First-principles data

crystal & system & method & remark & log10 of the prefactor of the reaction from the adsorbed state in s⁻¹ at 250 °C & lg(k/s⁻¹) for the reaction starting from the adsorbed state, 250 °C \\
\hline
amorphous SiO2 with 4.1 OH per nm² & reaction [C2H3O2]* + Ru(EtCp)2 → EtCp* + [C2H3O2]Ru(EtCp) (Ru(EtCp)2 = bis(ethylcyclopentadienyl)ruthenium) at a full inhibitor layer of acetic acid (bound by AcOH + OH* → C2H3O2* + H2O; 3.4 per nm²), less one molecule per cell,, 1.45 nm² cell, gas at 10 Pa & transition-state theory on r2SCAN+rVV10 & not checked against measurements; from a constrained structure, not a true saddle; one patch of a glass that a learned potential made; the slab has a lower form; with estimated vibrations & 11.1 & -17.6 \\